Calculated properties

| Compound | Symmetry | Case | Theory | Remark | Seebeck coefficient at 600 K (doping 1e+18 per cm³) [μV/K] | Seebeck coefficient at 600 K (doping 1e+19 per cm³) [μV/K] | Seebeck coefficient at 600 K (doping 1e+20 per cm³) [μV/K] | Seebeck coefficient at 600 K (doping 1e+21 per cm³) [μV/K] |
|---|---|---|---|---|---|---|---|---|
| Ba3Ir(CN)3 | P63/m | holes | r2SCAN+SOC | The undoped crystal's own electrons and holes change the coefficient by 10 μV/K or more up to 10¹⁸ per cm³ at 600 K and up to 10¹⁹ at 900 K, and the second set's often at heavier doping and lower temperature too. Those values, of which some even have their sign reversed, hang on the gap, and on giving electrons and holes the same relaxation time. r2SCAN usually makes a gap too narrow. HSE06 gives these bands a gap of 1.15 eV | 574 | 531 | 334 | 132 |